ωB97M-V//ωB97X-D3(BJ) gives gaseous LaCl2(OtBu) (name: (tert-butoxo)dichlorolanthanum) a contribution of lanthanum 6s atomic orbitals to the molecular orbital holding the excess electron in the relaxed anion of 46 %, a contribution of lanthanum 5d atomic orbitals to the molecular orbital holding the excess electron in the relaxed anion of 34 %, a proportion of the additional electron's orbital in the relaxed negative ion not described by the free atoms' occupied shells of 19 % and an excess-electron orbital RMS radius (optimised anion) of 2.6 Å.